First-principles data

Task: estimate the HSE06 hybrid DFT result for a N_O-Hf_Si pair in low quartz (SiO2) (charge +2, spin 1/2, about C1 symmetry, nucleus: O with 1 Si at 1.63 Å and 1 Hf at 1.91 Å, 2.74 Å from the atom with the most spin).
Answer: p contribution to the site's PAW-sphere spin magnetisation 0.016 electrons

Task: estimate the LAK on r2SCAN geometries result for an O atom (bonded to 2 In and 2 Zn at 1.94 to 2.12 Å) in amorphous oxide of In and Zn in the atomic ratio 5:1 (defect-free, melt-quenched sample 4) (remark: such values missed their lab check; a learned potential made the glass).
Answer: NQCC C_Q for ¹⁷O 2.14 MHz

Q: What does DFT (PBEsol) give for the step edge parallel to [-111] between (211) terraces of W (Im-3m) (unreconstructed monolayer-high step modeled by a (734) vicinal slab with 15.6 Å terraces, site-averaged over W having 8 neighbors within a radius of 3.28 Å)?
A: The outward displacement from the bulk position normal to the vicinal surface is -0.18 angstrom, the mean signed deviation of bond lengths from their bulk values is -2.6 % and the occupied d-band center relative to the Fermi level is -2.25 eV.

Task: estimate the DFT-LDA result for Hf0.5Zr0.5O2 in the polar orthorhombic phase (space group Pca2_1, No. 29) with uncompensated V_O on 3.12% of O sites (biaxially strained (0%) (111) film, single Hf16Zr16O62 SQS, coherent polarization reversal through the tetragonal structure) (remark: not checked against measurements).
Answer: activation barrier for ferroelectric switching 62.1 meV per formula unit, energy of the switched state referenced to the as-built state, dopants staying on the same sites 0.7 meV per formula unit and Ps along c (ΔP/2) 59.1 μC cm⁻²

Task: estimate the r2SCAN meta-GGA result for a Ti_Hf-Ca_Hf pair in baddeleyite-type HfO2 (charge state -2) (remark: such values missed their lab check).
Answer: initial-state ΔBE(O 1s) vs. defect-free crystal (single atom at r = 4.2 Å from defect center) -0.82 eV

Q: What does B2GP-PLYP-D3(BJ)//ωB97X-D3(BJ) give for the gas-phase dissociative ionization e⁻ + Co(CO)2(NO)(NMe3) → Co(CO)2(NO)⁺ + NMe3 + 2 e⁻ (remark: not checked against measurements)?
A: The thermodynamic energy threshold E_thr at 0 K is 8.55 eV.

Task: estimate the PW6B95-D3(BJ)//ωB97X-D3(BJ) result for the gas-phase protolysis Rh(hfac)(CO)2 + CH3CH(CH3)OH → Rh(CH3CH(CH3)O)(CO)2 + Hhfac (Hhfac: hexafluoroacetylacetone (enol), hfac: hexafluoroacetylacetonate) (remark: the same calculation in ωB97M-V missed its lab check on activation energies; a lower saddle may exist).
Answer: ΔH‡ (298 K, singlet path, vs. separated reactants) 134.4 kJ mol⁻¹

Q: What does PBE0-D3(BJ)/SMD//B3LYP-D4 give for the aqueous cleavage of the Si-O bond of SiF3-OHf(OH)3 (a cluster model of a silicate of Hf) by acid hydrolysis with H3O⁺ (3 further explicit waters, etchant at 1 mol/L, associative path) (remark: this method missed its lab check; the change with temperature is unreliable; the metal has fewer neighbors than in many solids, so may react far more easily than its film; the metal may hold too few waters; forms with a further bridge, which can be much lower, were left out)?
A: The log10 of the Eyring rate constant per bond (s⁻¹) at 80 °C and 1 M etchant is 5.6 and the log10 of the Eyring rate constant per bond (s⁻¹) at 160 °C and 1 M etchant is 6.8.

Q: What does HSE06 ΔSCF on r2SCAN geometries give for an In atom (neighbours O at 2.06, 2.08, 2.10, 2.18 and 2.30 Å; nearest metal Zn at 3.04 Å) in amorphous oxide of In and Zn in the atomic ratio 1:3 (defect-free, melt-quenched sample 5) (remark: not checked against measurements; a learned potential made the glass)?
A: The In 3d binding energy relative to the average for indium in the defect-free film is 0.01 eV.

Task: estimate the r2SCAN with semicore states result for an In atom (bonded to 5 O at 2.12 to 2.23 Å) in amorphous In-Ga-Zn-O (In:Ga:Zn = 1:3:6) (defect-free, melt-quenched sample 6) (remark: such values missed their lab check, which had only other elements; a learned potential made the glass).
Answer: ¹¹⁵In quadrupole coupling C_Q (eQV_zz/h) 227 MHz

Task: estimate the r2SCAN-D4//ωB97X-D3(BJ) result for the gas-phase ion-pair formation e⁻ + AlMe2(hmds) → AlMe(hmds)⁺ (rearranged) + CH3⁻ + e⁻ (hmds: bis(trimethylsilyl)amido) (remark: not checked against measurements).
Answer: thermodynamic energy threshold E_thr at 0 K 8.82 eV

Q: What does PBEsol ΔSCF on r2SCAN+rVV10 geometries give for a Cl atom (bonded to Al; one of 2 alike) of intact adsorbed AlMeCl2 on Ru(0001) surface with a monolayer of hydrogen adsorbed at fcc hollow sites (adsorbed at a surface density of 0.99 × 10¹⁴ per cm²) (remark: not checked against measurements)?
A: The core-level Cl 2p3/2 binding-energy shift (relative to Cl bonded to Al in gaseous AlMeCl2, after adding the adsorbate-free surface's work function) is -2.86 eV.

Task: estimate the HSE06 ΔSCF on r2SCAN geometries result for the nearest metal to an H on metal at an O vacancy holding one H (charge -1; with two electrons trapped on metals) in amorphous In-Ga-Zn-O (In:Ga:Zn = 3:1:2) (remark: not checked against measurements; a learned potential made the glass; most sites may ionize in a larger cell; some sites aren't minima in HSE06; some sites include a lasting rearrangement of the glass; most sites are probably less stable than at charge +1).
Answer: 1σ spread of the In 3d core-level binding-energy shift over 7 sites where that atom is In 0.16 eV

Task: estimate the r2SCAN meta-GGA result for an O atom (bonded to 2 In and 1 Ga; 3.21 Å from the defect) at an O vacancy holding one H (charge -1; as H on metal; the missing O was bonded to 1 In and 2 Ga; nearest metals Ga at 1.7 Å, Ga at 1.9 Å, In at 1.9 Å, In at 3.2 Å and In at 3.3 Å) in amorphous oxide of In and Ga in the atomic ratio 2:1 (remark: not checked against measurements; a learned potential made the glass; it may ionize in a larger cell; metals trap two of the electrons, and in HSE06 such forms are almost never as stable as charge +1; without the cell's charged background, about 0.2 eV higher per unit of positive charge; with the core hole its sign may differ).
Answer: initial-state O 1s binding energy relative to the average for oxygen in the defect-free film -0.38 eV and initial-state oxygen 1s core-electron binding energy minus that of the same atom without the defect -0.11 eV

Task: estimate the HSE06 on r2SCAN geometries result for an O atom (bonded to 3 Ga; 2.79 Å from the defect) at an O vacancy holding two H (charge +2; as one H on metal and a hydroxyl; the missing O was bonded to 3 Ga; nearest metals Ga at 1.8 Å, Ga at 2.0 Å, Ga at 2.2 Å, Ga at 3.1 Å and Zn at 3.6 Å) in amorphous oxide of Ga and Zn in the atomic ratio 5:1 (remark: such values missed their lab check; a learned potential made the glass).
Answer: NQCC C_Q for ¹⁷O 4.51 MHz

Task: estimate the RPBE//rev-vdW-DF2 result for the reaction Al(CH3CH(CH2)CH3)3* → Al(CH3CH(CH2)CH3)2* + CH3CH(CH2)CH3* on Al-terminated RuAl(100) precovered with 1.9 CH3CH(CH2)CH3 per nm² (simulation cell of 1.61 nm² in the surface plane) (remark: the clean surface was searched harder than the layer).
Answer: ΔETS relative to the clean surface (gas-phase reference for both) 1.18 eV

Q: What does HSE06 hybrid DFT give for a Si vacancy near the interface of pseudomorphic Si0.5Ge0.5 on Si(001) (3.4 Å into the Si from interface 1) (remark: one site in one model; one charge is only metastable; this method missed its lab check)?
A: The trap energy ET − EV for the +2/+1 transition, with respect to the Si0.5Ge0.5 valence band is -0.41 eV and the trap energy ET − EV for the +1/0 transition, with respect to the Si0.5Ge0.5 valence band is -0.31 eV.

Q: What does rev-vdW-DF2 give for substitutional Te on the S sublattice next to an adjacent V_S in the same S sublayer of unsupported monolayer 2H-WS2 (remark: such values missed their lab check)?
A: The acceptor ionization energy (0/1-) is 1.73 eV, the charge-state transition level (0/1-) under the CBM is 0.14 eV and the (0/-1) charge transition level relative to the vacuum level is -4.20 eV.

Q: What does r2SCAN+rVV10 give for the reaction La-O + HBr → La-Br + H-O of one molecule with one La-O bond in amorphous La2O3 network (one representative 2.48 Å bond, the attacked lanthanum having 7 O neighbours and the leaving O having 4 La neighbours at 93°, 98° and 103° from the bond, before exposure to the molecule) (remark: a learned potential made the glass)?
A: The net Bader charge of the lanthanum atom under attack is 2.07 e and the QTAIM charge of the leaving O atom is -1.40 e.

Q: What does HSE06 on r2SCAN+rVV10 geometries give for antipolar orthorhombic (Pbca) ZrO2 with La on 12.5% of the cation sites and compensating vacancies on 3.12% of the O sites (clamped to the polar phase's (111) plane at 0% biaxial strain, in its own lowest orientation, one quasi-random Zr28La4O62 cell) (remark: not checked against measurements)?
A: The calculated band gap Eg (counting any defect levels) is 5.16 eV.

Q: What does r2SCAN meta-GGA give for a Mg_Ga-In_Ga pair in β-Ga2O3 (C2/m) (charge -1, on the Ga site with 6 O at 1.94 to 2.07 Å, atom: Mg with 6 O at 1.98 to 2.15 Å, part of the defect)?
A: The ground-state Bader charge of Mg is 1.69 e.

Q: What does harmonic transition-state theory on RPBE//rev-vdW-DF2 give for the transformation of surface-bound Mo(NH)Br4 into surface-bound Mo(HBr)NBr3 on the Mo/N-terminated (001) facet of β-phase Mo2N (remark: no saddle was found on the path)?
A: The log10 kf(200 °C) in s⁻¹ is -0.3, the log10 kf(300 °C) in s⁻¹ is 2.5, the log10 kf(400 °C) in s⁻¹ is 4.4 and the log10 of the reverse rate coefficient in s⁻¹ at 300 °C is 10.9.

Task: estimate the RPBE//r2SCAN+rVV10 result for the etch step *GeF + HF(g) → *GeF-F + H (on 1 O) (HF splitting its H-F bond) on GeO2(110) (rutile) with a fluorinated surface of 5.6 terminal and 5.6 bridging F per square nanometre (periodic slab with a lateral area of 1.07 nm²) (remark: not checked against measurements; sensitive to the slab's thickness).
Answer: E_ads = E(surface + reactant) − E(surface) − E(reactant) -0.01 eV

Q: What does r2SCAN+rVV10//rev-vdW-DF2 give for SiH3SiH2SiH2 adsorbed on Si-terminated C54-TiSi2(111) precovered with 5.9 I per nm² (1.36 nm² cell) (remark: the same calculation in rev-vdW-DF2 missed its lab check on clean surfaces; the surface itself rearranges; an adsorbed state may be short-lived; the layer has a lower arrangement that the search missed)?
A: The formation energy with SiH4(g) and H2(g) as reference states is -0.44 eV and the change in E_ads with respect to the pristine surface (positive = less strongly bound) is 0.36 eV.

Q: What does LAK on r2SCAN geometries give for a Zn atom (bonded to 4 O; 2.75 Å from the defect) at interstitial H (charge -1; as a hydroxyl; nearest metals Zn at 2.5 Å, Zn at 2.5 Å, Zn at 2.5 Å, Zn at 2.8 Å and Ga at 3.2 Å) in amorphous In-Ga-Zn oxide (In:Ga:Zn = 1:1:4) (remark: such values missed their lab check; a learned potential made the glass; it may ionize in a larger cell; metals trap two of the electrons, and in HSE06 such forms are almost never as stable as charge +1)?
A: The electric quadrupole interaction constant C_Q(⁶⁷Zn) is -18.4 MHz.

Q: What does r2SCAN meta-GGA give for interstitial H next to interstitial H in cubic Sc2O3 (Ia-3) (charge 0) (remark: such values missed their lab check)?
A: The initial-state ΔBE(O 1s) vs. defect-free crystal (single atom at r = 3.7 Å from defect center) is 0.04 eV.

Q: What does r2SCAN+rVV10 give for the reaction Zn-O + HBr → Zn-Br + H-O of one molecule with one Zn-O bond in amorphous InGaZnO4 network (local environment of one typical 1.98 Å bond: 4 O around the attacked Zn, 3 Zn and 1 In around the departing O, with angles of 86°, 109° and 114° to the bond at the latter) (remark: a learned potential made the glass; other bonds change too; the molecule falls apart with no barrier; the attacked bond doesn't fully break; includes a lasting rearrangement of the glass)?
A: The zero-point energy correction to the reaction energy (relative to the free gas and the empty glass) is 0.17 eV.

Task: estimate the HSE06 hybrid DFT result for interstitial H near the Si(111)/Si3N4 interface (d = 0.6 Å from interface 1 into a-Si3N4, bonding: 1 N (q = +1), 1 Si (q = -1)) (remark: one site in one model; this method missed its lab check).
Answer: energy of the +1/-1 charge transition level above the valence-band maximum of silicon 1.12 eV, Ec − E(+1/-1), Si 0.01 eV, +1/-1 trap level above the valence band edge of amorphous Si3N4 2.61 eV and Ec − E(+1/-1), amorphous Si3N4 1.83 eV

Task: estimate the DD-r2SCAN result for the Be_Ga defect in ZB GaAs (most stable geometry for each charge state).
Answer: relaxation volume at charge -1, Fermi level at the top of the valence band -12.4 Å³, Ω_rel for q = -1 with EF at the conduction-band minimum -30.6 Å³, strain derivative of the defect formation energy, dE_f/dε, for biaxial tension in the (001) plane, q = -1, EF at the VBM 66 meV/% and ∂E_form/∂ε for [110] uniaxial loading with free lateral relaxation, tensile strain positive, charge -1, Fermi energy at the VBM 33 meV/%

Task: estimate the r2SCAN meta-GGA result for phosphorus on Ru sites in the RuAl(110) / N-terminated TiN(111) coincidence interface (one solute atom per 1.64 nm², with TiN strained 1.7% and -1.2% to fit a 13:21 surface-cell match at 11.3° rotation) (remark: this method missed its lab check; an idealized interface, with no sites tried inside the TiN; the host has moments that may be an artifact).
Answer: change in ideal work of separation per segregant atom, Rice-Wang thermodynamic model, segregant on the RuAl fracture surface (negative if embrittling) -0.69 eV and segregation-induced change in W_sep per unit area (solute staying on the RuAl fracture surface) -0.07 J m-2

Task: estimate the ωB97M-V/SMD//B3LYP-D4 result for aqueous-phase B–O bond breaking in the B(OH)F-OSi(OH)3 borosilicate-glass cluster model by two molecules of HF (3 additional explicit water molecules, 1 M preassociated etchant, associative pathway) (remark: this method missed its lab check; no saddle was found, so a constrained structure stands in for it).
Answer: electronic energy of TS2 (B–O bond cleavage and 3 H transfers) relative to separated reactants -25.4 kJ mol⁻¹

Q: What does r2SCAN with HSE06 band edges give for Ba on Ga's site in GaAl3P4 (P-43m) (an ordered alloy) (remark: this method missed its lab check)?
A: The charge-state transition level (1+/0) referenced to the VBM is 0.46 eV, the donor ionization energy (1+/0) is 1.85 eV, the acceptor ionization energy (0/1-) is 1.08 eV and the charge-state transition level (0/1-) under the CBM is 1.23 eV.